Calculated properties

r2SCAN meta-GGA predicts that the (110) surface of Cr3AlB4 (Pmmm) has a γ$_{surf}$ of 2.50 J/m².

RPBE gives the (105) surface of Ga$_{2}$SbTe$_{3}$ (Immm, no. 71) (remark: perhaps lowered by a distortion) a γ$_{surf}$ of 0.05 J/m².

r2SCAN+rVV10 predicts that the (013) surface of MgSnAsP (I212121) has a γ$_{surf}$ of 0.89 J/m².

r2SCAN meta-GGA predicts that the (103) surface of Al$_{2}$Ga$_{2}$Ce (I4/mmm, no. 139) has a γ$_{surf}$ of 0.86 J/m².

r2SCAN meta-GGA gives the (012) surface of Al$_{2}$Ta (Pnma, no. 62) a γ$_{surf}$ of 1.90 J/m².

r2SCAN meta-GGA gives the (112) surface of VTi$_{4}$Si$_{3}$ (I4/mcm, no. 140) a γ$_{surf}$ of 2.35 J/m².

r2SCAN+rVV10 gives the (011) surface of Tl$_{3}$GeTe$_{3}$ (P-1, no. 2) a γ$_{surf}$ of 0.26 J/m².

r2SCAN meta-GGA gives the (10-11) surface of ordered Mg$_{0.2}$Zn$_{0.8}$Se (P3m1, no. 156) a γ$_{surf}$ of 0.49 J/m².

r2SCAN meta-GGA gives the (0001) surface of Sn$_{3}$Au$_{8}$ (R-3c, no. 167) (remark: perhaps lowered by a distortion) a γ$_{surf}$ of 0.38 J/m².

r2SCAN meta-GGA predicts that the (01-13) surface of dihafnium nitride (Hf$_{2}$N) (P-3m1, no. 164) has a γ$_{surf}$ of 2.38 J/m².

r2SCAN meta-GGA gives the (101) surface of Tl2TiO3 (Pnma) a γ$_{surf}$ of 0.21 J/m².

r2SCAN meta-GGA gives the (0001) surface of GaPd$_{3}$Sc$_{2}$ (P-3m1, no. 164) a γ$_{surf}$ of 1.41 J/m².

r2SCAN+rVV10 predicts that the (10-1) surface of Bi$_{3}$LaS$_{6}$ (P2$_{1}$/m, no. 11) has a γ$_{surf}$ of 0.44 J/m².

r2SCAN+rVV10 predicts that the (011) surface of Ag$_{2}$BaSiS$_{4}$ (I222, no. 23) has a γ$_{surf}$ of 0.63 J/m².

r2SCAN meta-GGA gives the (213) surface of Cd$_{7}$Hg$_{16}$Mg$_{8}$GeS$_{32}$ (I-42m, no. 121) (remark: may be polar) a γ$_{surf}$ of 0.49 J/m².

r2SCAN meta-GGA predicts that the (20-21) surface of Al$_{3}$PtPa$_{2}$ (P6$_{3}$/mmc, no. 194) has a γ$_{surf}$ of 1.60 J/m².